crystal  symmetry  case  functional  remark  result
Mg9LaY2  C2/m  neutral Mg-on-Y antisite, 36-atom cell  r2SCAN meta-GGA  -  density of states within about 0.4 eV of the Fermi energy 0.723 states/eV per atom
monoclinic Mg6Pt5Au  P2/m, monoclinic  Sn at the Mg position (next to 2 Au, 4 Mg and 6 Pt), 1 in 12  r2SCAN meta-GGA  -  density of states within about 0.4 eV of the Fermi energy 0.261 states/eV per atom
Mg5Rh4Bi  P4/mmm  -  DFT (PBEsol)  -  density of states within about 0.4 eV of the Fermi energy 0.558 states/eV per atom
Mg5IrPd4  P4/mmm  Pt substituting for Ir, 1 in 4  r2SCAN meta-GGA  -  energy of substitution -1.19 eV
orthorhombic ordered Mg0.5Zn0.5O  Pmc21, orthorhombic  (010) surface plane, 16.8 Å film  HSE06@PBE  -  conduction band minimum below the vacuum level 3.10 eV
rhombohedral Pd20Te7  R-3, rhombohedral  Al at the Pd position (site 1 of 4), 1 in 20  HSE06 hybrid DFT  -  energy of substitution -0.85 eV
tetragonal MgVO2  I41/amd, tetragonal  Ca at the Mg position, 1 in 8  PBEsol+U  -  total spin moment per cell 0.000 μ_B; largest local spin magnetic moment μ_spin 2.663 μ_B
monoclinic AgBi2S3Cl  P21/m, monoclinic  (010) surface plane, 9.9 Å film  DFT (PBEsol)  -  surface energy σ 0.48 J/m2
Y2OS2  P21/c  P substituting for S (5-fold site), 1 in 16  DFT (PBEsol)  -  total spin moment per cell 1 μ_B; largest local spin magnetic moment μ_spin 0.449 μ_B
MoMn2Al  -  (110)-oriented film, about 8 Å thick, with Sn for the outermost Al  r2SCAN meta-GGA  doubtful  density of states within about 0.2 eV of the Fermi energy 0.846 states/eV per atom; spin polarization ratio near the Fermi energy 14.19 %; largest local spin magnetic moment μ_spin 3.001 μ_B
tetragonal Y2HfGa2  P4/mbm, tetragonal  (100) surface plane, 18.2 Å film  DFT (PBEsol)  -  calculated VBM–CBM gap 0.00 eV
YCo2Zn10  C2/m  neutral Zn vacancy (14-fold site), 26-atom cell, from the pure elements  r2SCAN meta-GGA  -  ΔE_f 1.27 eV
monoclinic FrAsH  C2/m, monoclinic  (010) surface plane, 5.7 Å film  HSEsol  doubtful: it includes the strain energy of another functional's geometry  surface energy σ 0.24 J/m2
rhombohedral Pb2Sn2S3Se  R-3m, rhombohedral  (10-10) surface plane, 3.6 Å film  HSE06 hybrid DFT  -  calculated VBM–CBM gap 0.80 eV
pyroxene-type BiGaO3  -  (001) surface plane, 19.8 Å film  HSE06 hybrid DFT  -  IP 5.42 eV
monoclinic In3Ga2Al3As8  Cm, monoclinic  neutral Al vacancy defect (site 3 of 3), 48-atom cell, from the pure elements  r2SCAN+rVV10  doubtful: it includes the strain energy of another functional's geometry  ΔE_f 3.65 eV